With DFT-PBE, we obtain for TiZr2N3 in No. 164 a ΔE_f of -1.72 eV/atom.

With DFT-PBE, we obtain for ordered InP0.8As0.2 in No. 160 a ΔE_f of -0.23 eV/atom.

Calculations on CuSnO2 in No. 99 with MACE-MPA-0 (machine-learned potential) (remark: doubtful: it includes the strain energy of another functional's geometry) yield a ΔE_f of -0.95 eV/atom.

With DFT-PBEsol, we obtain for Ag2CuAl in No. 156 a ΔE_f of -0.04 eV/atom.

With DFT-PBE, we obtain for Cd4SnSiO8 in F-43m (remark: doubtful: it includes the strain energy of another functional's geometry) a ΔE_f of -1.43 eV/atom.

Calculations on CsKB6H6 in No. 216 with PBE+D3(BJ) (remark: doubtful: it includes the strain energy of another functional's geometry) yield a ΔE_f of -0.30 eV/atom.

With PBE+D3(BJ), we obtain for a two-dimensional (2D) nanosheet of WSSe in No. 8 (1-layer) a ΔE_f of -0.65 eV/atom.

With DFT-PBEsol, we obtain for WP in No. 187 a ΔE_f of -0.48 eV/atom.

Calculations on ordered Al0.5Ga0.5Sb in No. 8 with MACE-MPA-0 (machine-learned potential) yield a ΔE_f of -0.17 eV/atom.

Calculations on ZnSiN2 in No. 156 with DFT-PBEsol yield a ΔE_f of -0.61 eV/atom.

With DFT (LDA), we obtain for LiGaO2 in No. 141 (remark: doubtful: it includes the strain energy of another functional's geometry) a ΔE_f of -2.31 eV/atom.

Calculations on NiAs-type FeTe with rVV10 (remark: doubtful: it includes the strain energy of another functional's geometry) yield a ΔE_f of 0.16 eV/atom.